Within WC, Ti4CrN5 (R-3m) (at 3 GPa) is found to have a magnetic moment of 0.20 Bohr magnetons per atom.

Within SCAN, CuPt-ordered GaAlAs2 (+1.2% (0001) biaxial strain) is found to have an atomic volume of 23.3 Å3/atom.

Within revPBE, wurtzite InP ([0001] axis strained uniaxially by +4.5%) is found to have a frequency of the lowest Γ-point optical mode (negative values denote imaginary frequencies) of 56.56 cm⁻¹.

Ti4S7Te (R3m) (using the Sn4S7Te cell parameters) was studied in GLLB-SC, where its computed Eg^dir equals 0.607 eV.

Within PBEsol, Cs2S3 (Cmc2_1) (biaxially strained by +2% in the (010) plane, cell otherwise fixed) (remark: without LO-TO splitting) is found to have a highest Γ-point phonon frequency of 460 cm⁻¹.

Within PBE, Ni3Cu3Sn2 (R-3m) (external pressure of 10 GPa) is found to have a density of states within about 0.2 eV of the Fermi energy of 0.432 states/eV per atom.

Within GW (G0W0@PBE), In2AlP2As (P3m1) (-1.5% (0001) biaxial strain) is found to have a computed VBM–CBM gap of 1.45 eV.

Within MACE-MPA-0 (machine-learned potential), Co3PdGeSi3 (R3) (remark: without LO-TO splitting) is found to have a highest Γ-point phonon frequency of 371 cm⁻¹.